First-principles data

compound  case  theory  remark  work function (WF) of the surface with the adsorbed species [eV]
O-precovered Ru(0001) (0.25 ML, hcp sites, 2×2)  intact adsorbed ClF3, coverage 0.99 per nm²  r2SCAN on r2SCAN+rVV10 geometries  partly dissociated, with a bond stretched by over 18%; at best metastable, as a reacted form is lower  5.66
(111) surface of iridium with 25% of its fcc hollows occupied by oxygen in a 2×2 superstructure  adsorbed atomic O, coverage 0.98 per nm²  r2SCAN on r2SCAN+rVV10 geometries  -  5.88
0.5 ML O(3-fold hollow)/Mo(110)-(2×1)  intact adsorbed MeOH, coverage 0.89 per nm²  r2SCAN on r2SCAN+rVV10 geometries  -  4.21